Computed values

Within SOGGA11-X, EuMnSbF (space group No. 59) (at 1.5 GPa) is found to have a magnetic moment of 0.0 μB/atom.

CoPtSi (space group F-43m) (on the lattice of IrPtSi) was studied in HSE06, where its magnetic moment equals 0.0 μB/atom.

When unstrained Fe0.25Ni0.75 (Pm-3m) is measured, the saturation moment per atom is 1.22 μB (single crystal, 300 K, atomically ordered, volume magnetization). awaruite (Ni3Fe) (-2% uniaxial strain along [110]) was studied in r²SCAN, where its magnetic moment equals 1.3 μB/atom.

CoNi2Al (space group No. 166) was studied in rev-vdW-DF2, where its magnetic moment equals 0.5 μB/atom.

Ni2PtMn (space group P4/mmm) was studied in SCAN, where its magnetic moment equals 1.4 μB/atom.

Within rev-vdW-DF2, OsAlO4 (space group No. 14) is found to have a magnetic moment of 0.1 μB/atom.

double perovskite Ba2ErBiO6 was studied in HSE06, where its magnetic moment equals 0.3 μB/atom.

Within AM05+SOC, VCu3 (space group No. 221) is found to have a magnetic moment of 0.8 μB/atom.

TiMn2Ga (space group No. 225) was studied in r²SCAN (remark: doubtful), where its magnetic moment equals 1.2 μB/atom.

L12 Fe3Ga (+1.5% shear strain between [001] and [110]) was studied in r²SCAN, where its magnetic moment equals 1.8 μB/atom.

Within PBEsol, YTiAu2Ge2 (space group No. 156) is found to have a magnetic moment of 0.2 μB/atom.

TiVMoSnS8 (space group No. 10) was studied in PBEsol+SOC, where its magnetic moment equals 0.1 μB/atom.

Within HSEsol, FeSb2 (space group No. 140) is found to have a magnetic moment of 1.0 μB/atom.

Within vdW-DF, Sr3FeNb2O9 (space group P-3m1) is found to have a magnetic moment of 0.3 μB/atom.

Within LDA, CoNiAg (space group No. 107) is found to have a magnetic moment of 0.7 μB/atom.

Within PBEsol, KTiF2Br2 (space group No. 123) is found to have a magnetic moment of 0.2 μB/atom.